When Ga₇N₂P₃As₂ (P1) is calculated with r2SCAN+D3(BJ)-ATM, the computed maximum gap around the Fermi energy is 0.288 eV and the computed gap between the highest occupied and lowest unoccupied levels is 0.288 eV.